According to r²SCAN+rVV10 shifted to the HSE06 gap, VPtSe₄ (#8) has a theoretical absorption onset energy minus bandgap of 0.44 eV, an E$_{onset}$ (direct absorption, α = 10/μm) of 1.35 eV, a direct optical absorption coefficient α at λ = 589 nm of 39 per μm and a maximum theoretical PV efficiency for a 0.5-micrometer-thick absorber (direct absorption only) of 16.3 %.

According to r²SCAN+U, Rb$_{2}$MoF$_{6}$ (#164) has a θ$_{CW}$ of -0.73 K.

According to r2SCAN, Li$_{2}$Mg$_{2}$RuPdSn$_{2}$ (#115) has an intensity reflection coefficient at 450 nm of 33 %, an intensity reflection coefficient at 550 nm of 42 %, an intensity reflection coefficient at 633 nm of 57 % and an intensity reflection coefficient at 650 nm of 59 %.

At the r2SCAN level, Sc$_{2}$Ni$_{2}$Ge (#71) shows an Im ε$_{inter}$ at ħω = 3 eV of 12 and an Im ε$_{inter}$ at ħω = 5 eV of 8.1.

At the r2SCAN level, Y$_{2}$Fe$_{3}$Al (#166) shows a relative change in magnetic moment per unit volumetric strain, (dM/M)/(dV/V) of 0.85 and a K of 84.4 GPa.

At the r²SCAN+rVV10 level, (C$_{4}$H$_{4}$N$_{2}$)(C$_{6}$H$_{2}$O$_{2}$F$_{4}$) (#2) shows an incompressibility of 16 GPa.

At the r²SCAN+U level, Sr2LaFe2O7 (I4/mmm) shows a m(Fe) of 3.73 Bohr magnetons.

According to r²SCAN+rVV10, CdAgTlCl₆ (#163) has an energy above the convex hull of 2 meV/atom, an E$_{coh}$ of 2.68 eV/atom, a ρ$_{calc}$ of 4.72 g/cc and a formation energy with SOC of -1.032 eV/atom.

At the r2SCAN level, ScTaFe4 (F-43m) shows an Im ε$_{inter}$ at ħω = 0.5 eV of 29, an Im ε$_{inter}$ at ħω = 0.75 eV of 36, an Im ε$_{inter}$ at ħω = 1 eV of 39, an Im ε$_{inter}$ at ħω = 1.25 eV of 29, an Im ε$_{inter}$ at ħω = 1.5 eV of 36 and an Im ε$_{inter}$ at ħω = 2 eV of 31.

According to r2SCAN, ZrTaAl$_{2}$ (#62) has an average volume per atom of 18.3 A^3/atom.

According to r2SCAN, Ti$_{3}$PtZn$_{2}$ (#99) has an average Bader volume per Ti atom of 12.7 Å3, an average Bader volume per Pt atom of 21.5 Å3 and an average Bader volume per Zn atom of 16.9 Å3.

According to r²SCAN+rVV10, C$_{2}$H$_{6}$N$_{8}$O$_{3}$Pb (#14) has a pressure coefficient of the band gap dE_g/dP of -103 meV/GPa, a theoretical slope of E$_{g}$ versus the natural logarithm of volume of 2.67 eV, a theoretical rate of change of the minimum vertical gap with the natural logarithm of volume of 2.88 eV and a K of 25.8 GPa.

According to r²SCAN+U, KMnW$_{2}$O$_{8}$ (#12) has an energy above the convex hull of 59 meV/atom and a ρ$_{calc}$ of 4.92 g/cc.

According to r²SCAN+rVV10, hcp Xe (P63/mmc) has an electron effective mass of 0.39 m_0.

At the r2SCAN level, Mn2WSi (Fm-3m) shows an E$_{form}$ of -0.13 eV/atom.

According to r2SCAN, Zr5Zn3 (Cmmm) has an unscreened Drude plasma frequency ħω_p of 2.96 eV, a minimum Drude plasma frequency over polarization directions of 2.53 eV, a lowest plasmon energy ħω_pl of 15.11 eV, a localized surface plasmon resonance quality factor −ε$_{1}$/ε$_{2}$ at 633 nm of 0.28, an α$_{s}$ (opaque sample) of 39 % and a daylight transmittance of a 10 nm film of 24 %.

According to r²SCAN shifted to the HSE06 gap, Lu$_{2}$Si$_{2}$O$_{7}$ (lutetium disilicate) (#12) has a refractive index at 3° from [001] at a wavelength of 589 nm of 1.72, a refractive index n along [010] at λ = 589 nm of 1.76 and a n (λ = 589 nm, E nearly ⊥ bc) of 1.77. Measurements on Lu2Si2O7 (C2/m) find a refractive index of 1.74 (Ce-doped).

According to r2SCAN, Mn2NbGa (P4/mmm) has a small-sphere absorption in water over the 400–700 nm range of 11 μm²/μm³ and a small-sphere absorption in water over the 700–1350 nm range of 6.0 μm²/μm³.

According to r2SCAN, Hf$_{4}$AuSb (#12) has a real relative permittivity (n² − k²) at 633 nm of 4.2 and an imaginary permittivity ε″ at 633 nm of 21.

At the r2SCAN level, SrTe$_{3}$O$_{8}$ (#15) shows an electron effective mass of 0.61 m_0.

At the r²SCAN+rVV10 level, C11H12O2S2 (P21) shows an average volume per atom of 9.8 A^3/atom.

At the r2SCAN level, DyCo2B2 (I4/mmm) shows an incompressibility of 157 GPa.

At the r2SCAN level, La$_{3}$Ir$_{2}$In$_{4}$ (#174) shows an intensity reflection coefficient at 450 nm of 52 %, an intensity reflection coefficient at 550 nm of 55 %, an intensity reflection coefficient at 633 nm of 54 % and an intensity reflection coefficient at 650 nm of 54 %.

At the r2SCAN level, Ca$_{3}$MoN$_{3}$ (#176) shows an average QTAIM charge of Ca of 1.41 e, an average QTAIM charge of Mo of 1.07 e and an average QTAIM charge of N of -1.74 e.